Computed values

At the GGA-PBEsol level, Sb2AsPF [C2/m] shows a density of states within about 0.4 eV of the Fermi level of 0.173 states/eV per atom. According to GGA-PBE, a nanosheet of Hf2ZrSn3Se12 has a work function of 5.9 eV. According to SCAN, a (100)-oriented surface of In3PAs2 [C2] (12.6 Å thick) (remark: doubtful: it includes the strain energy of another functional's geometry) has a surface energy of 0.6 J/m². According to HSE, Li2Sb2Se3S [Pm] has a calculated band gap of 0.3 eV.